Compound; Symmetry; Case; experiment; Functional; Result
BST50; Amm2, orthorhombic; Nb_Ti, 1 of 8 replaced; -; PBEsol; substitutional energy 1.0 eV
TiPtSe4; P-3m1, trigonal; As_Se (next to 3 Ti), 25% As substitution; -; MS2; electronic density of states near the Fermi level (within about 0.4 eV) 0.339 states/eV per atom
HfZrN2; P4/mmm, tetragonal; (110) slab, 9.1 Å slab; -; PBE; "mean nearest-neighbour distance 2.218 angstrom; film thickness (nucleus to nucleus) 7.011 angstrom; shortest interatomic distance 2.139 angstrom"
silicon dicarbide; P-3m1, trigonal; (11-20) slab, 8.7 Å slab; -; Tersoff (force field); γ_surf 1.5 J m-2
chlorargyrite (silver(I) chloride); -; Hg_Ag, 6.25% Hg substitution; -; PBE; "unit-cell edge length a 5.636 angstrom; average bond length at the dopant site (6 nearest neighbors) 2.993 angstrom; relative change in volume per atom 1.633 %"
Sr; Im-3m; -; "Sr (Fm-3m): Poisson's ratio 0.284; Sr (fcc, Fm-3m): Young's modulus 16 GPa; Sr (α (A1), Fm-3m): shear modulus 6.03 GPa (298 K)"; PET-MAD-S 1.6 (machine-learned potential); "modulus of rigidity (Hill average) 4.42 GPa; Hill-averaged Young's modulus 12.09 GPa; elastic modulus C11 15.91 GPa; elastic modulus C12 14.91 GPa; elastic modulus C44 12.43 GPa; Voigt-Reuss-Hill Poisson ratio ν_VRH 0.368"
NbMoN2; P-6m2; -; -; PET-MAD-S 1.6 (machine-learned potential); V/N 10 Å3/atom
Au4Ag; R-3m, rhombohedral; -; -; EAM (force field); V/N 17 Å3/atom